## gas-phase ion-pair formation e⁻ + GeCl2(OEt) → GeCl(OEt)⁺ + Cl⁻ + e⁻
CCSD(T)//ωB97X-D3(BJ) results
remark: not checked against measurements
thermochemical threshold at 0 K: 7.85 eV